Computed values

Task: estimate the r2SCAN result for PbSnZnTe3 (I4mm).
Answer: atomic volume 30.9 Å3/atom

Task: estimate the r2SCAN+D3(BJ) result for Ti₂SnPtS₈ (#10).
Answer: atomic volume 20.2 Å3/atom